DFT results

Compound & Symmetry & Method & Result \\
\hline
Cr$_2$PaTiO$_8$ & #119 & r²SCAN+U & magnetisation 0.41 T \\
Rb$_3$U$_3$TiS$_8$ & #166 & r²SCAN+rVV10 & magnetisation 0.25 T; spin polarisation at Fermi level 100 % \\